Computed values

[ωB97M-V//ωB97X-D3(BJ)] gaseous CoCp2, name: bis(cyclopentadienyl)cobalt: contribution of cobalt 3d atomic orbitals to the molecular orbital holding the excess electron in the relaxed anion = 89 %, contribution of carbon 2p atomic orbitals to the molecular orbital holding the excess electron in the relaxed anion = 9 %, rms radius of the added electron's orbital at the anion equilibrium geometry = 1.1 angstrom